Calculated properties

Sr4Hf2ZrTiO12 [P4/m]
functional: LAK
remark: doubtful: it includes the strain energy of another functional's geometry
energy of mixing from Sr2HfZrO6 and Sr2HfTiO6 in the P4/mbm structure: 4.772 meV/atom